| Compound | Space group | Case | Theory | Result |
|---|---|---|---|---|
| Ti$_4$S$_5$Te$_3$ | P3m1, No. 156 | - | rVV10 | electronic density of states near the Fermi level (within about 0.4 eV) 0.564 states/eV per atom; G$_{Hill}$ 16.42 GPa; E$_{VRH}$ 42.79 GPa; elastic stiffness constant C$_{11}$ 97.91 GPa; elastic stiffness constant C$_{12}$ 29.71 GPa; elastic stiffness constant C$_{13}$ 14.40 GPa |
| MgPd2Au | C2/m | - | r2SCAN meta-GGA | electronic density of states near the Fermi level (within about 0.4 eV) 0.473 states/eV per atom; highest Γ-point phonon frequency of the simulation cell 240.1 1/cm |
| hafnium carbide Hf$_3$C | Immm, No. 71 | - | vdW-DF3-opt2 | electronic density of states near the Fermi level (within about 0.4 eV) 0.774 states/eV per atom |
| Nb6C2ON3 | Cm | +2.4% biaxial strain in the (001) plane, other dimensions held | GGA-PBEsol | electronic density of states near the Fermi level (within about 0.4 eV) 0.164 states/eV per atom; total energy per atom referenced to zero strain 26.86 meV per atom; mean in-plane normal stress in the tension-positive convention 14.76 GPa |